Calculated properties

formula, space group, method, result
enargite-type Cu₃PSe₄, -, PET-OMAD-S (machine-learned potential), Voigt–Reuss–Hill shear modulus 29.07 GPa; Young's modulus (Voigt–Reuss–Hill average) 77.08 GPa; Poisson's ratio from the Hill-averaged bulk and shear moduli 0.326; longitudinal sound speed in the polycrystalline material 4.482 km s⁻¹; transverse elastic wave velocity in the polycrystal 2.279 km s⁻¹; Debye temperature from elastic wave velocities 280.4 K
Ag2ScGaS4, I-42m, HSE, ΔEf -0.93 eV per atom